Simulation summary

WRh$_5$ intermetallic (P$\bar{6}$2m) by DFT-PBEsol => lowest optical phonon at the zone centre (negative if imaginary) 144.4 cm⁻¹, resistivity from phonons at 300 K (in the basal plane) 18.50 μΩ cm, resistivity from phonons at 300 K (along c) 11.67 μΩ cm, electron-phonon coupling constant λ 0.345, electrons' mean free path at 300 K 5.947 nm
La4N2S3 (C2/c), +3% uniaxial strain along [010] by DFT-PBEsol => lowest optical phonon at the zone centre (negative if imaginary) 73.43 cm⁻¹, mean electronic relative permittivity 7.269, long-wavelength refractive index (mean over directions) 2.696
delafossite copper(I) gallium oxide (R$\bar{3}$m), at 10 GPa by DFT-PBEsol => lowest optical phonon at the zone centre (negative if imaginary) 127.5 cm⁻¹, mean electronic relative permittivity 6.162, long-wavelength refractive index (mean over directions) 2.482, birefringence (extraordinary less ordinary index) -0.345
V2AgPd5 (I4/mmm), on the lattice of V2NiPd5 by DFT (r2SCAN) => lowest optical phonon at the zone centre (negative if imaginary) 71.70 cm⁻¹
Ca$_4$SeS$_5$ (Cm) by DFT (r2SCAN) => lowest optical phonon at the zone centre (negative if imaginary) 63.70 cm⁻¹, mean electronic relative permittivity 6.613, long-wavelength refractive index (mean over directions) 2.572
LaMoN2 (P4/mmm) by vdW-DF-C09 => lowest optical phonon at the zone centre (negative if imaginary) 167.2 cm⁻¹
In$_3$AlP$_3$Sb (Pmm2) by DFT-PBEsol => lowest optical phonon at the zone centre (negative if imaginary) 58.97 cm⁻¹
BaAu3Si (R3m) by PET-MAD-S 1.6 (machine-learned potential) => lowest optical phonon at the zone centre (negative if imaginary) 25.48 cm⁻¹